lanthanum zinc oxide La2ZnO4 [P4/nmm] / r2SCAN / atomic volume 14 Å^3/atom
tin germanide SnGe2 [Imm2] / r2SCAN / atomic volume 27 Å^3/atom
ruthenium oxide Ru2O5 [Cmmm] / r2SCAN / atomic volume 13 Å^3/atom
Mg11Ni2Mn7Ge10O40 [R-3m] / r2SCANh / atomic volume 10 Å^3/atom
Be3Sb2P4 [P21212] / r2SCAN+rVV10 / atomic volume 19 Å^3/atom
Al1 Fe1 Ga1 In1 O6 [P3m1] / r2SCAN+U / atomic volume 11 Å^3/atom
iridium oxide Ir3O5 [Pmma] / r2SCAN / atomic volume 11 Å^3/atom
barium aluminum germanide BaAl2Ge [C2/m] / r2SCAN / atomic volume 25 Å^3/atom
Sc5C2 [R-3m] / r2SCAN / atomic volume 19 Å^3/atom
ruthenium boride RuB3 [P2_1/m] / r2SCAN / atomic volume 8 Å^3/atom
cobalt gallium vanadium telluride CoGa2VTe6 [P3m1] / r2SCAN+rVV10 / atomic volume 27 Å^3/atom
B1 Co1 Te3 [C2/m] / r2SCAN+rVV10 / atomic volume 21 Å^3/atom